Ca₄Ag₄Cd (I4/mmm), metal: Ca, role: anode by r²SCAN -> mean voltage with Ca down to 0.05 V 0.09 V, capacity for Ca down to 0.05 V 330 mAh/g, change of volume with Ca down to 0.05 V 64 %